Calculated properties

| Compound | Space group | Case | Functional | Result |
|---|---|---|---|---|
| ScB7N8 | Cm | +2% uniaxial strain along [010] | GFN1-xTB (tight binding) | E_strained − E_unstrained 7.515 meV/atom; uniaxial stress σ (positive in tension) 13.11 GPa |
| AuAg₉In₂ | Cmmm | +0.8% axial strain in the [100] direction | PET-MAD-S 1.6 (machine-learned potential) | E_strained − E_unstrained 0.239 meV/atom; uniaxial stress σ (positive in tension) 0.520 GPa |
| Sr2HfTiO6 | Amm2 | -4.5% uniaxial strain along [010], other dimensions held | MACE-MPA-0 (machine-learned potential) | E_strained − E_unstrained 24.25 meV/atom; uniaxial stress σ (positive in tension) -13.61 GPa |
| AuTe₂I | Pmma | -1.6% axial strain in the [010] direction | r2SCAN | E_strained − E_unstrained 1.925 meV/atom; uniaxial stress σ (positive in tension) -1.236 GPa |
| ordered Sn₀.₅Ge₀.₅Si₂N₄ | Pm | +3% axial strain in the [001] direction | SevenNet-0 (machine-learned potential) | E_strained − E_unstrained 6.528 meV/atom; uniaxial stress σ (positive in tension) 6.059 GPa |
| alpha-LiAlO₂ | R3̄m | -1% axial strain in the [0001] direction | RPBE | E_strained − E_unstrained 0.646 meV/atom; uniaxial stress σ (positive in tension) -2.442 GPa |
| ordered CdS₀.₇₅Te₀.₂₅ | P3m1 | under biaxial strain of -3.6% in the (0001) plane, other dimensions fixed | PET-MAD-S 1.6 (machine-learned potential) | E_strained − E_unstrained 28.71 meV/atom; mean biaxial stress (tension positive) -4.980 GPa |
| Ta₆CAsN₄ | Pm | uniaxial strain ∥ [100]: +3%, transverse dimensions constant | MACE-MPA-0 (machine-learned potential) | E_strained − E_unstrained 8.788 meV/atom; uniaxial stress σ (positive in tension) 7.117 GPa |